{"formula": "zinc-blende GaAs", "sg": "F-43m", "case": "O on As's site, charge 0, spin 1/2, about C3v symmetry, nucleus: O with 3 Ga at 2.01 Å, part of the defect, 3.03 Å from the atom with the most spin", "xc": "HSE06 hybrid DFT", "remark": "this charge is never the stable one", "spin-up minus spin-down p occupation in the atom's PAW sphere [electrons]": 0.026}
{"formula": "bare (110) face of molybdenum", "case": "reaction [C4H9S]* + HfCl4 → Cl* + [C4H9S]HfCl3* at a full inhibitor layer of butanethiol (bound by BuSH → C4H9S* + ½ H2; 5.9 per nm²), less one molecule per cell,, lateral cell area 1.54 nm², under 10 Pa of gas", "xc": "transition-state theory on rev-vdW-DF2//r²SCAN+rVV10", "remark": "not checked against measurements; from a constrained structure, not a true saddle; the separated products may be too high; the top may be a constrained point on the way into the layer; with estimated vibrations", "log10 of the net turnover frequency in s⁻¹ at 150 °C, neglecting competing reactions": -18.8, "log10 of the net turnover frequency in s⁻¹ at 250 °C, neglecting competing reactions": -15.2, "log10 of the net turnover frequency in s⁻¹ at 350 °C, neglecting competing reactions": -12.7}